Computed values

Task: estimate the HISS result for Ti on Ga's site in zinc-blende GaAs (F-43m) (net spin 1 μB at charge 0 and 2 μB at charge -1).
Answer: generalized coordinate change ΔQ, charge states 0/-1 1.38 amu^½ Å and largest shift in atomic position between the relaxed 0 and -1 charge states 0.04 Å

Task: estimate the DD-r2SCAN result for a Ta_i center in 4H-SiC (P6_3mc, No. 186) (spin state with total moment 0 μB for defect charge +3 and 1 μB for defect charge +2).
Answer: generalized coordinate change ΔQ, charge states +3/+2 1.97 amu^½ Å and largest shift in atomic position between the relaxed +3 and +2 charge states 0.13 Å

Task: estimate the DD-r2SCAN result for a V_P center in zinc blende InP (spin state with total moment 1 μB for defect charge 0 and 0 μB for defect charge -1) (remark: one charge is never the lowest (negative U)).
Answer: generalized coordinate change ΔQ, charge states 0/-1 5.80 amu^½ Å and largest shift in atomic position between the relaxed 0 and -1 charge states 0.24 Å

Q: What does DFT-HSE06 give for Ga_Si–H_i in α-quartz SiO2 (overall spin moment 1 μB when the defect charge is -1, 0 μB when it is -2, metastable arrangement when it is -2) (remark: it has rearranged away from the named sites; one charge is never the lowest (negative U); the pair isn't bound at some charges)?
A: The generalized coordinate change ΔQ, charge states -1/-2 is 7.53 amu^½ Å and the largest shift in atomic position between the relaxed -1 and -2 charge states is 0.55 Å.

Task: estimate the DD-r2SCAN result for interstitial Ti in diamond-cubic Ge (Fd-3m) (net spin 2 μB at charge +2 and 3 μB at charge +1).
Answer: generalized coordinate change ΔQ, charge states +2/+1 1.51 amu^½ Å and largest shift in atomic position between the relaxed +2 and +1 charge states 0.08 Å

Task: estimate the DFT-HSE06 result for a Zn_La center in A-type La2O3 (spin state with total moment 2 μB for defect charge +1 and 1 μB for defect charge 0) (remark: the same atoms are lower as another defect).
Answer: generalized coordinate change ΔQ, charge states +1/0 3.72 amu^½ Å and largest shift in atomic position between the relaxed +1 and 0 charge states 0.21 Å

Q: What does DFT-HSE06 give for an As vacancy near the interface of Al2O3 on cation-terminated In0.5Ga0.5As(001) (7.9 Å into the In0.5Ga0.5As from interface 2, the lower cation-terminated (001) face of In0.5Ga0.5As against Al2O3, at a site bonded to 2 Ga + 2 In) (remark: one site in one model; one charge is only metastable; the defect moves or rebonds away from this site; not converged with the cell's size; this method missed its lab check; includes rebonding)?
A: The offset ΔQ of the potential energy minima in the configuration coordinate diagram, -1/-3 is 12.7 amu^½ Å.

Q: What does HISS give for a Ru_i center in wurtzite GaN (overall spin moment 1 μB when the defect charge is +1, 0 μB when it is 0, metastable arrangement when it is +1) (remark: one charge is never the lowest (negative U); the spin is unsure)?
A: The generalized coordinate change ΔQ, charge states +1/0 is 1.29 amu^½ Å and the largest shift in atomic position between the relaxed +1 and 0 charge states is 0.10 Å.

Task: estimate the HSE06+D3(BJ) result for a terminal O atom attached to only one Si near the a-SiO2/monolayer MoS2 heterointerface (at a depth of 0.5 Å in amorphous SiO2 from interface 1) (remark: one site in one model; includes a wider rearrangement of the stack; not converged with the cell's size; this method missed its lab check; includes rebonding).
Answer: offset ΔQ of the potential energy minima in the configuration coordinate diagram, +1/-1 61.6 amu^½ Å

Task: estimate the DFT-r2SCAN result for a C_i center in alpha-Al2O3 (R-3c, No. 167) (spin state with total moment 1 μB for defect charge +3 and 0 μB for defect charge +2) (remark: the same atoms are lower as another defect).
Answer: generalized coordinate change ΔQ, charge states +3/+2 3.20 amu^½ Å and largest shift in atomic position between the relaxed +3 and +2 charge states 0.40 Å

Q: What does DFT-HSE06 give for an O vacancy near the interface of amorphous Al2O3 on amorphous In3GaZn2O8 (5.2 Å into the amorphous Al2O3 from interface 1, at a site bonded to 4 Al) (remark: one site in one model; one charge is only metastable; a nearby site is lower; a lower state of another sort isn't counted; a lower structure may be missing; this method missed its lab check; includes rebonding)?
A: The offset ΔQ of the potential energy minima in the configuration coordinate diagram, +2/0 is 14.7 amu^½ Å.

Task: estimate the HISS result for a V_Zn center in wurtzite ZnO (spin state with total moment 3 μB for defect charge +1 and 2 μB for defect charge 0).
Answer: generalized coordinate change ΔQ, charge states +1/0 2.93 amu^½ Å and largest shift in atomic position between the relaxed +1 and 0 charge states 0.18 Å

Task: estimate the DFT-HSE06 result for a Mo_i center in monoclinic HfO2 (P2_1/c, No. 14) (spin state with total moment 1 μB for defect charge -1 and 0 μB for defect charge -2).
Answer: generalized coordinate change ΔQ, charge states -1/-2 5.61 amu^½ Å and largest shift in atomic position between the relaxed -1 and -2 charge states 0.29 Å

Task: estimate the DFT-HSE06 result for a Mg_Ga center in beta-Ga2O3 (Ga site with O coordination number 6 and average bond distance 2.00 Å, supercell moment 2 μB for charge +1, 1 μB for charge 0, metastable atomic arrangement for charge 0).
Answer: generalized coordinate change ΔQ, charge states +1/0 2.62 amu^½ Å and largest shift in atomic position between the relaxed +1 and 0 charge states 0.20 Å

Q: What does DFT-HSE06 give for a C vacancy near the interface of SiO2 on 4H-SiC(11-20) (5.3 Å into the 4H-SiC from interface 2, at a site bonded to 4 Si) (remark: one site in one model; this method missed its lab check; includes rebonding)?
A: The offset ΔQ of the potential energy minima in the configuration coordinate diagram, 0/-2 is 5.6 amu^½ Å.

Q: What does DFT-r2SCAN give for a Cu_Hf center in hafnium zirconium oxide HfZrO4 (Pc, No. 7) (spin state with total moment 3 μB for defect charge 0 and 2 μB for defect charge -1) (remark: the same atoms are lower as another defect; the spin is unsure)?
A: The generalized coordinate change ΔQ, charge states 0/-1 is 2.72 amu^½ Å and the largest shift in atomic position between the relaxed 0 and -1 charge states is 0.17 Å.

Task: estimate the DFT-HSE06 result for interstitial O near the Si(110)/SiO2 interface (0.3 Å into the Si from interface 1, bonded to 3 Si at charge +2, bonded to 2 Si at charge 0) (remark: one site in one model; a metastable level; its depth differs with its charge; this method missed its lab check; includes rebonding).
Answer: offset ΔQ of the potential energy minima in the configuration coordinate diagram, +2/+1 5.7 amu^½ Å

Task: estimate the DFT-r2SCAN result for a P_O center in periclase (MgO) (spin state with total moment 0 μB for defect charge +3 and 1 μB for defect charge +2) (remark: it has rearranged away from the named sites; one charge is never the lowest (negative U)).
Answer: generalized coordinate change ΔQ, charge states +3/+2 8.92 amu^½ Å and largest shift in atomic position between the relaxed +3 and +2 charge states 1.13 Å

Task: estimate the DFT-HSE06 result for Os on Si's site in beta-Si3N4 (P63/m) (net spin 1 μB at charge -3 and 2 μB at charge -4) (remark: one charge is never the lowest (negative U); the spin is unsure; an unsure charge correction).
Answer: generalized coordinate change ΔQ, charge states -3/-4 1.86 amu^½ Å and largest shift in atomic position between the relaxed -3 and -4 charge states 0.24 Å

Q: What does HISS give for a Hf_i center in diamond cubic Si (Fd-3m, No. 227) (spin state with total moment 2 μB for defect charge +2 and 3 μB for defect charge +1) (remark: the spin is unsure)?
A: The generalized coordinate change ΔQ, charge states +2/+1 is 0.97 amu^½ Å and the largest shift in atomic position between the relaxed +2 and +1 charge states is 0.06 Å.

Q: What does DFT-HSE06 give for V_Zn–H_i in indium gallium zinc oxide InGaZnO4 (P2/m, No. 10) (ordered-cation model, N↑ − N↓ equivalent to 1 μB at q = 0 and 0 μB at q = -1) (remark: one charge is never the lowest (negative U))?
A: The generalized coordinate change ΔQ, charge states 0/-1 is 4.74 amu^½ Å and the largest shift in atomic position between the relaxed 0 and -1 charge states is 0.37 Å.

Task: estimate the DFT-HSE06 result for interstitial H near the interface of amorphous HfO2 on amorphous InGaZn4O7 (0.7 Å into the amorphous HfO2 from interface 2, bonded to 1 O at charge +1, bonded to 1 In + 1 Zn at charge -1) (remark: one site in one model; one charge is only metastable; its depth differs with its charge; this method missed its lab check; includes rebonding).
Answer: offset ΔQ of the potential energy minima in the configuration coordinate diagram, +1/-1 10.2 amu^½ Å

Q: What does HISS give for a Ca_Al center in wurtzite AlN (P6_3mc, No. 186) (spin state with total moment 1 μB for defect charge 0 and 0 μB for defect charge -1)?
A: The generalized coordinate change ΔQ, charge states 0/-1 is 1.47 amu^½ Å and the largest shift in atomic position between the relaxed 0 and -1 charge states is 0.14 Å.

Q: What does DFT-HSE06 give for vacant O site near the boundary between Al2O3 and Al0.25Ga0.75N(0001) (3.9 Å deep in a-Al2O3 on N-face Al0.25Ga0.75N (000-1), interface 2, 4 Al neighbours) (remark: one site in one model; one charge is only metastable; the glass itself may hold the carrier; a lower structure may be missing; this method missed its lab check; includes rebonding)?
A: The offset ΔQ of the potential energy minima in the configuration coordinate diagram, +2/0 is 10.5 amu^½ Å.